Computed values

optB88-vdW//r2SCAN+rVV10 run on SiOCH, modeled as methylated amorphous SiO2 with 2.8 Si-CH3 and 1.4 OH per nm², reaction O-H* + SiH2(NEt2)2 → O-SiH(NEt2)2* + H2 (SiH2(NEt2)2 = bis(diethylamino)silane), in-plane cell area 1.45 nm² (remark: r2SCAN+rVV10 missed its lab check on barriers; one patch of a glass that a learned potential made; the slab may have a lower form) finished: activation barrier relative to the adsorbed state = 1.58 eV, saddle-point energy relative to the isolated reactants = 0.28 eV
r2SCAN+rVV10 run on H-capped silicon (100)-(2×1) surface, one H on each atom of the dimers, reaction Si-H* + TiBr4 → Si-TiBr3* + HBr, in-plane cell area 1.18 nm² (remark: this method missed its lab check on barriers) finished: activation barrier relative to the adsorbed state = 1.62 eV, saddle-point energy relative to the isolated reactants = 1.23 eV
HSE06-D3(BJ)//r2SCAN+rVV10 run on adsorbate-free monoclinic ZrO2(-111), reaction Hf(NMe2)4 → Hf(NMe2)3* + NMe2* (dissociative adsorption), in-plane supercell area 1.33 nm² (remark: r2SCAN+rVV10 missed its lab check on barriers; a higher saddle may lie on the way) finished: Ea from the adsorbed state = 0.89 eV, energy of the transition state above the separated reactants = -3.09 eV, Ea,rev = 0.43 eV
r2SCAN+rVV10 run on OH-terminated amorphous Al2O3 (7.2 OH nm⁻²), reaction C2H5O* + H2O → EtOH + OH* at a full inhibitor layer of ethanol (bound by EtOH + OH* → C2H5O* + H2O; 5.4 per nm²), in-plane cell area 1.11 nm² (remark: this method missed its lab check on layers' densities and losses; one patch of a glass that a learned potential made; the reference surface relaxed to a lower form; the slab has a lower form) finished: activation barrier relative to the adsorbed state = 0.81 eV, saddle-point energy relative to the isolated reactants = -0.05 eV, energy of the adsorbed products relative to the separated reactants = -0.20 eV, reaction energy from the separated reactants to the separated products = 0.17 eV, product desorption energy = 0.37 eV
RPBE//r2SCAN+rVV10 run on otherwise clean Si(001)-(2×1) with a Ge top layer, reaction SiCl3* → SiCl2* + Cl* (decomposition of an adsorbed fragment; the group's Cl moves to a surface Ge atom that is two bonds from its site, and its Si atom bonds to a surface Ge atom that is two bonds from its site) at the two atoms of one dimer (Ge-SiCl3 and Ge-Cl), in-plane supercell area 2.36 nm² (remark: r2SCAN+rVV10 missed its lab check on barriers; a state with two lone dangling bonds may have a lower, spin-polarized form) finished: energy barrier = 1.29 eV, Ea,rev = 0.72 eV
RPBE//r2SCAN+rVV10 run on bare (110) face of tungsten, reaction Ru(EtCp)(NC4H4) → C11H12NRu* + H* (by C-H scission; Ru(EtCp)(NC4H4) = (ethylcyclopentadienyl)(pyrrolyl)ruthenium), in-plane cell area 1.13 nm² (remark: r2SCAN+rVV10 missed its lab check on barriers; crowded by its periodic images; the adsorbed molecule has a nearly broken bond) finished: activation barrier relative to the adsorbed state = 1.22 eV
rev-vdW-DF2//r2SCAN+rVV10 run on clean TiN(100), reaction [C4H9O3P]H* + Ru(EtCp)(dmpd) → [C4H9O3P]Ru(EtCp)* + Hdmpd (Ru(EtCp)(dmpd) = (2,4-dimethylpentadienyl)(ethylcyclopentadienyl)ruthenium) at a full inhibitor layer of butylphosphonic acid (bound by BuPO3H2 → PC4H10O3* + ½ H2; 5.6 per nm²), in-plane cell area 1.78 nm² (remark: not checked against measurements; from a constrained structure, not a true saddle; its electronic state is in doubt) finished: activation barrier relative to the adsorbed state = 8.98 eV
r2SCAN+rVV10 run on Nb(110) with 4.9 Cl/nm² on the terrace, etch step *NbO + *Cl → NbOCl(g) (the Nb is an adatom, and takes Cl from the terrace), 1.23 nm² slab cell (remark: not checked against measurements; the saddle may be that of another motion) finished: reaction barrier = 0.43 eV, transition-state energy relative to the adsorbed products = 0.56 eV
rev-vdW-DF2//r2SCAN+rVV10 run on OH-terminated amorphous Ta2O5 (4.7 OH nm⁻²), reaction C2H5O* → C2H4 + O* + H* at a full inhibitor layer of ethanol (bound by EtOH + OH* → C2H5O* + H2O; 4.7 per nm²), in-plane cell area 1.27 nm² (remark: r2SCAN+rVV10 missed its lab check on layers' densities and losses; one patch of a glass that a learned potential made; the slab has a lower form) finished: energy barrier = 1.97 eV, ΔE_rxn to the adsorbed products = 1.42 eV, reaction energy after desorption of the gaseous product = 1.71 eV, product desorption energy = 0.29 eV
rev-vdW-DF2//r2SCAN+rVV10 run on clean α-MoO3(010), ligand transfer O* + CF4 → O-CF3* + F*, which hands F to a top Mo atom (originally bonded to 6 O), 1.29 nm² slab cell (remark: not checked against measurements; the slab may be too thin) finished: Ea from the adsorbed state = 2.96 eV, ΔETS (relative to the separated reactants) = 2.84 eV, reverse reaction barrier = 2.37 eV, effective barrier, defined as the largest rise from any state to a later state = 2.96 eV
RPBE//r2SCAN+rVV10 run on bare C54-TiSi2(001), reaction C4H7O* → C3H7* + CO* at a full inhibitor layer of butanal (bound by butanal → C4H7O* + H*; 3.8 per nm²), 1.57 nm² cell (remark: r2SCAN+rVV10 missed its lab check on layers' densities and losses; the slab has a lower form) finished: energy barrier = 1.45 eV
r2SCAN+rVV10 run on bare Ru(0001), reaction SiMe3(NMe2) → C5H14NSi* + H* (by C-H scission; SiMe3(NMe2) = (dimethylamino)trimethylsilane), 1.01 nm² cell (remark: this method missed its lab check on barriers) finished: activation barrier relative to the adsorbed state = 0.30 eV, saddle-point energy relative to the isolated reactants = -1.16 eV